Crystal, Symmetry, Functional, Formation energy per atom [eV atom⁻¹]
KAuCdSe2, P2/c, GGA-PBEsol, -0.62